loss of F⁻ from the loosely bound BF<sub>2</sub>(NH<sub>3</sub>)⁻ complex to give BF(NH<sub>3</sub>) in the gas phase by ωB97M-V//ωB97X-D3(BJ) (remark: not checked against measurements; a ligand is only loosely held, with no true bond) → 0 K dissociation energy 2.87 eV
gas-phase elimination of atomic fluorine from GeHFCl⁺ yielding GeHCl⁺ by ωB97M-V//ωB97X-D3(BJ) (remark: not checked against measurements) → 0 K dissociation energy 4.62 eV
gas-phase dissociation WO2(NMe2)⁻ → WO2 + NMe2⁻ by ωB97M-V//ωB97X-D3(BJ) (remark: not checked against measurements; spin-contaminated) → 0 K dissociation energy 5.64 eV
cleavage of free ZrCl(NH<sub>2</sub>)<sub>3</sub>⁺ into ZrCl(NH<sub>2</sub>)<sub>2</sub> and NH<sub>2</sub> with the charge remaining on ZrCl(NH<sub>2</sub>)<sub>2</sub> by ωB97M-V//ωB97X-D3(BJ) (remark: not checked against measurements) → 0 K dissociation energy 2.01 eV
gas-phase fragmentation of the CaF<sub>2</sub>⁻ anion to CaF⁻ and atomic fluorine by ωB97M-V//ωB97X-D3(BJ) (remark: not checked against measurements) → 0 K dissociation energy 5.66 eV
gas-phase dissociation AlCl2(StBu)⁺ → AlCl(StBu)⁺ (rearranged) + Cl by ωB97M-V//ωB97X-D3(BJ) (remark: not checked against measurements) → 0 K dissociation energy 2.65 eV
unimolecular decomposition WO(NH<sub>2</sub>)⁻ → O⁻ + W(NH<sub>2</sub>) in vacuum by ωB97M-V//ωB97X-D3(BJ) (remark: not checked against measurements; a ground state's spin is unsure) → 0 K dissociation energy 7.06 eV
gas-phase dissociation GeMe3(Me-amd)⁺ → GeMe2(Me-amd)⁺ + CH3, Me-amd: N,N'-dimethylacetamidinato by ωB97M-V//ωB97X-D3(BJ) (remark: not checked against measurements) → 0 K dissociation energy 0.50 eV
unimolecular decomposition WCl<sub>2</sub>Br<sub>3</sub>⁻ → Br⁻ + WCl<sub>2</sub>Br<sub>2</sub> in vacuum by ωB97M-V//ωB97X-D3(BJ) (remark: not checked against measurements; far from the other functionals) → 0 K dissociation energy 2.34 eV
gas-phase fragmentation of the TeF<sub>5</sub>⁻ anion to TeF<sub>4</sub>⁻ and atomic fluorine by ωB97M-V//ωB97X-D3(BJ) (remark: not checked against measurements) → 0 K dissociation energy 4.87 eV
gas-phase reaction RhF(NH<sub>2</sub>)⁻ → RhF + NH<sub>2</sub>⁻ by ωB97M-V//ωB97X-D3(BJ) (remark: not checked against measurements) → 0 K dissociation energy 3.98 eV
gas-phase dissociation C4F10⁺ → n-C3F7 + CF3⁺, parent molecule: decafluorobutane by ωB97M-V//ωB97X-D3(BJ) (remark: not checked against measurements) → 0 K dissociation energy 0.82 eV
gas-phase dissociation Ge(O)Me2⁻ → GeMe2 + O⁻ by ωB97M-V//ωB97X-D3(BJ) (remark: not checked against measurements; a structure keeps a stray imaginary mode) → 0 K dissociation energy 3.85 eV
gas-phase dissociation SnMe3(NMe2)⁺ → SnMe2(NMe2) + CH3⁺ by ωB97M-V//ωB97X-D3(BJ) (remark: not checked against measurements) → 0 K dissociation energy 5.58 eV
gas-phase fragmentation of the PBr anion to Br⁻ and neutral P by ωB97M-V//ωB97X-D3(BJ) (remark: not checked against measurements) → 0 K dissociation energy 0.83 eV
the gas-phase dissociation AlCl(OMe)⁺ → Al(OMe)⁺ + Cl by ωB97M-V//ωB97X-D3(BJ) (remark: not checked against measurements) → 0 K dissociation energy 4.44 eV
breakup of the free negative ion Ag(OH)⁻ into separated Ag and OH⁻ fragments by ωB97M-V//ωB97X-D3(BJ) (remark: not checked against measurements) → 0 K dissociation energy 1.76 eV
gas-phase dissociation BMeEt⁺ → BEt + CH3⁺ by ωB97M-V//ωB97X-D3(BJ) (remark: not checked against measurements) → 0 K dissociation energy 7.11 eV
gas-phase fragmentation of the CF<sub>2</sub>I⁻ anion to CFI⁻ and atomic fluorine by ωB97M-V//ωB97X-D3(BJ) (remark: not checked against measurements) → 0 K dissociation energy 5.11 eV
the gas-phase dissociation SbO2Br⁻ → SbO2 + Br⁻ by ωB97M-V//ωB97X-D3(BJ) (remark: not checked against measurements) → 0 K dissociation energy 2.10 eV
gas-phase dissociation nBu⁻ → CH3CH2CH2CH⁻ + H, parent molecule: butyl radical by ωB97M-V//ωB97X-D3(BJ) (remark: not checked against measurements; the ion is at best metastable) → 0 K dissociation energy 3.99 eV
gas-phase dissociation HfCl(OMe)⁺ → HfCl + OCH3⁺ (rearranged) by ωB97M-V//ωB97X-D3(BJ) (remark: not checked against measurements) → 0 K dissociation energy 5.52 eV
gas-phase dissociation BMe2(NHMe)⁺ → BMe2⁺ + NHMe by ωB97M-V//ωB97X-D3(BJ) (remark: not checked against measurements) → 0 K dissociation energy 2.52 eV
gas-phase dissociation Ga(tBu)3⁻ → Ga(tBu)2⁻ + tBu by ωB97M-V//ωB97X-D3(BJ) (remark: not checked against measurements) → 0 K dissociation energy 1.65 eV
gas-phase dissociation W(CO)(PH3)⁻ → W(PH3)⁻ (rearranged) + CO by ωB97M-V//ωB97X-D3(BJ) (remark: not checked against measurements; spin-contaminated) → 0 K dissociation energy 0.32 eV
unimolecular decomposition TaO(OH)<sub>3</sub>⁻ → OH + TaO(OH)<sub>2</sub>⁻ in vacuum by ωB97M-V//ωB97X-D3(BJ) (remark: not checked against measurements; the ion is at best metastable) → 0 K dissociation energy 4.10 eV
gas-phase dissociation HNEt2⁺ → CH3CH2NHCH2CH2⁺ (rearranged) + H, parent molecule: diethylamine by ωB97M-V//ωB97X-D3(BJ) (remark: not checked against measurements) → 0 K dissociation energy 1.07 eV
gas-phase dissociation MoCl3(NEt2)⁺ → MoCl2(NEt2) + Cl⁺ by ωB97M-V//ωB97X-D3(BJ) (remark: not checked against measurements) → 0 K dissociation energy 8.82 eV
gas-phase fragmentation of the TiS⁻ anion to Ti⁻ and atomic S by ωB97M-V//ωB97X-D3(BJ) (remark: not checked against measurements; spin-contaminated) → 0 K dissociation energy 5.78 eV
the gas-phase dissociation Ta(OH)4⁺ → Ta(OH)3⁺ + OH by ωB97M-V//ωB97X-D3(BJ) (remark: not checked against measurements) → 0 K dissociation energy 5.52 eV
the gas-phase dissociation GeEtCl2⁺ → GeEtCl⁺ + Cl by ωB97M-V//ωB97X-D3(BJ) (remark: not checked against measurements) → 0 K dissociation energy 3.59 eV
gas-phase elimination of atomic bromine from NbOBr<sub>3</sub>⁺ yielding NbOBr<sub>2</sub>⁺ by ωB97M-V//ωB97X-D3(BJ) (remark: not checked against measurements) → 0 K dissociation energy 1.53 eV